First-principles data

Compound	System	Functional	Average DOS within approximately ±0.2 eV of the Fermi level [states/eV per atom]
WC-type WN (11-20) surface	4.3 Å thick film	rev-vdW-DF2	0.647